- Cu₂ZnIn₂S₅ (Cm), P_S defect: the study of a defect (r2SCAN, along one configuration coordinate) acceptor-related photoluminescence bandwidth (room temperature) 0.17 eV